Simulation summary

crystal; space group; system; experiment; functional; remark; average electron effective mass [m_0]
hexagonal MoWTe₄; P-6m2, #187; -; -; rev-vdW-DF2; -; 0.46
AlSb; F-43m; +1% uniaxial strain along [111], other dimensions held; unstrained AlSb (F-43m): electron mass = 0.3 m_e (optical); PBE+D3(BJ); doubtful: the k-points may have missed a band edge, or a crossing of bands; 0.34
rhombohedral InGa₂AlO₆; R3, #146; -4.5% equibiaxial strain in (0001), other strain components zero; -; PBE+D3; -; 0.30
paraelectric LiNbO3; R-3c; -; -; PBEsol; doubtful; 0.58
hexagonal La₃AgGeS₇; P6₃, #173; -; -; r2SCAN; -; 1.01
rhombohedral SnSi₇C₈; R3m, #160; biaxial ε∥ = +2%, (0001) plane; -; PBE; -; 0.43
HfZrN2Br2; -; sheet, +1.5% uniaxial strain in its plane, at right angles to a shortest lattice vector; -; PBEsol; -; 0.62
orthorhombic SiGe; Imm2, #44; biaxial ε∥ = -0.5%, (010) plane; -; r2SCAN; -; 0.26
rhombohedral LuYAl₂O₆; R32, #155; at 3 gigapascals; -; r2SCAN; -; 1.11
BaPbSn2O6; Amm2; -; -; PBE; -; 0.22
cubic Mg₂HfZrO₆; Fm-3m, #225; -; -; AM05; -; 0.24
SnSiO4; P2; -; -; BLYP; -; 0.49
tetragonal SrCaSn₂O₆; P4/mmm, #123; -; -; PBEsol; -; 0.21
rhombohedral MgCdSn₂O₆; R3, #146; at 4 gigapascals; -; MS2; -; 0.23
matlockite-type BaFI; P4/nmm, #129; uniaxial [100] strain of +1.6%; -; mBJ; -; 0.53
orthorhombic Ga₂AlN₃; Immm, #71; uniaxial ε_[001] = +1%, ε⊥ = 0; -; optB88-vdW; -; 0.28